1. ordered MnGaAl$_{0.5}$In$_{0.5}$ [Amm2, orthorhombic]: PBEsol mean distance from In to its 10 nearest neighbours 2.813 Å
2. Eu2ZnIn3 [Cm]: PBEsol mean distance from In to its 10 nearest neighbours 3.195 Å, mean distance from Zn to its 10 nearest neighbours 3.153 Å